Computed values

[RPBE on rescaled r2SCAN geometries] Ta2N (P-3m1), free-standing 0.47 nm diameter [2-1-10] nanowire, 4 atoms per repeat, as Ta2N2: maximum atomic magnetic moment = 0.26 Bohr magnetons, lowest signed atom-resolved magnetic moment (positive along the largest moment) = -0.26 Bohr magnetons, net magnetic moment per 4-atom cell (sum of atomic moments) = 0.00 Bohr magnetons